DFT results

1. Cr₃W (Fm3̄m, cubic): LDA (remark: doubtful: it includes the strain energy of another functional's geometry) energy of mixing from Cr and W in the Im-3m structure 67.48 meV/atom